gaseous [Sr(OH)2]2 by PBE0-D3(BJ) => dipole moment 9.03 D, HOMO energy -6.00 eV, calculated HOMO-LUMO gap 4.68 eV, zero-point energy 128.2 kJ/mol, standard entropy at 298 K 448 J/(mol K), harmonic wavenumber of the strongest infrared band 492 cm-1
gaseous GeCl2(OH2), name: aquadichlorogermanium by ωB97M-V without VV10//ωB97X-D3(BJ) => dipole moment 2.60 D
gaseous Al(NH2)2, name: diamidoaluminium by ωB97M-V without VV10//ωB97X-D3(BJ) => dipole moment 0.55 D
gaseous PtCl2(CO), name: carbonyldichloroplatinum by ωB97M-V without VV10//ωB97X-D3(BJ) => dipole moment 0.96 D
gaseous Mo(NMe2)3, name: tris(dimethylamido)molybdenum by ωB97M-V without VV10//ωB97X-D3(BJ) => dipole moment 0.00 D
gaseous WBr4 by PBE0-D3(BJ) => dipole moment 0.00 D, HOMO energy -6.43 eV, calculated HOMO-LUMO gap 3.37 eV, zero-point energy 8.4 kJ/mol, standard entropy at 298 K 412 J/(mol K), harmonic wavenumber of the strongest infrared band 286 cm-1
gaseous HfCl4 by PBE0-D3(BJ) => dipole moment 0.00 D, HOMO energy -9.70 eV, calculated HOMO-LUMO gap 7.60 eV, zero-point energy 12.5 kJ/mol, standard entropy at 298 K 368 J/(mol K)
gaseous Nb(SiCl2I)I4 by ωB97X-D3(BJ) => dipole moment 0.36 D
isolated system of one neutral phosphorus atom and one neutral sulfur atom, lowest electronic state found, positive when S carries the partial positive charge by scalar-relativistic r2SCAN => dipole moment (0.9 Å apart) 1.37 D, dipole moment (1 Å apart) 1.24 D, dipole moment (1.1 Å apart) 1.14 D, dipole moment (1.2 Å apart) 1.02 D, dipole moment (1.3 Å apart) 0.87 D, dipole moment (1.4 Å apart) 0.68 D
isolated system of one neutral oxygen atom and one neutral barium atom, lowest electronic state found, positive when Ba carries the partial positive charge by scalar-relativistic r2SCAN => dipole moment (0.2 Å apart) 3.21 D, dipole moment (0.25 Å apart) 2.48 D, dipole moment (0.3 Å apart) 4.05 D, dipole moment (0.35 Å apart) 2.64 D, dipole moment (0.4 Å apart) -0.58 D, dipole moment (0.45 Å apart) 0.46 D
gaseous MoCp(allyl)(CO), name: (allyl)(carbonyl)(cyclopentadienyl)molybdenum by ωB97M-V without VV10//ωB97X-D3(BJ) (remark: a ground state's spin is unsure) => dipole moment 2.44 D
isolated system of one neutral selenium atom and one neutral krypton atom, lowest electronic state found, positive when Kr carries the partial positive charge by scalar-relativistic r2SCAN => dipole moment (2.2 Å apart) 3.24 D, dipole moment (2.4 Å apart) 2.98 D, dipole moment (2.6 Å apart) 1.47 D, dipole moment (2.8 Å apart) 1.10 D, dipole moment (3 Å apart) 0.78 D, dipole moment (3.25 Å apart) 0.49 D